Simulation summary

diffusion of C along the (112̄1)[11̄00] symmetric tilt GB in hcp Ru by DFT (PBEsol) (remark: the same calculation in r2SCAN missed its lab check) → segregation energy referenced to the solute's lowest-energy site in bulk Ru (negative values favor segregation) -0.32 eV